First-principles data

Q: What does DFT (r2SCAN) give for SrCa(O2)2 in C2?
A: The heat of formation is -2.12 eV atom⁻¹.

Q: What does DFT (r2SCAN) give for the (02-21) surface of Ni2Ga3 in P-3m1 (no spin)?
A: The electron work function is 4.37 eV.

Task: estimate the DFT (r2SCAN) result for Y2Zr3N6 in C2/m.
Answer: average volume per atom 14.1 A^3/atom

Q: What does r²SCAN+rVV10 give for ThMg2TlP2N in P4/nmm?
A: The density ρ is 6.28 g/cm3 and the E_coh per atom is 4.47 eV atom⁻¹.

Q: What does DFT (r2SCAN) give for the (001) surface of Zr3Ni2Si3 in Pnma (no spin)?
A: The electron work function is 3.41 eV.

Q: What does r²SCAN+rVV10 give for Al2O3 in P-3m1 (no spin)?
A: The heat of formation is -3.12 eV atom⁻¹.
Measurements on Al2O3 (corundum, R-3c) find a formation enthalpy of -1675.7 kJ/mol, or -3.4735 eV/atom (single crystal, 298.15 K, combustion calorimetry).

Q: What does OFR2 give for Ti2SnN in P63/mmc?
A: The average volume per atom is 14.3 A^3/atom.

Q: What does DFT (r2SCAN) give for MgO in P6_3/mmc?
A: The heat of formation is -2.89 eV atom⁻¹.
In the lab, MgO (NaCl type, Fm-3m) shows a formation enthalpy of -601.7 kJ/mol (298 K).

Task: estimate the DFT (r2SCAN) result for RbSc3Ti2N6 in P-3m1.
Answer: bulk modulus K 177 GPa

Q: What does r²SCAN+rVV10 give for CsScTeSe in P63mc?
A: The lowest antisite pair formation energy is 3.71 eV.

Task: estimate the HSE06+D3 result for InAlSb2 in I-42d.
Answer: calculated direct band gap 1.60 eV, calculated SOC-corrected band gap 1.34 eV, density ρ 5.23 g/cm3 and energy above the convex hull of competing phases -1 meV per atom

Task: estimate the DFT (r2SCAN) result for AlW3N6 in P63/mcm.
Answer: average volume per atom 10.9 A^3/atom

Task: estimate the r²SCAN+U result for V3O4 in P1.
Answer: bulk modulus K 150 GPa

Task: estimate the DFT (r2SCAN) result for Cu3MgGaGeO6 in C2.
Answer: magnetic moment 0.00 μB per atom

Task: estimate the DFT (r2SCAN) result for BeGeAs2 in P4_12_12.
Answer: bulk modulus K 69 GPa

Task: estimate the hybrid DFT (HSE06) result for La4Zn2NbVO12 in P-1.
Answer: calculated direct band gap 2.90 eV and calculated SOC-corrected band gap 2.82 eV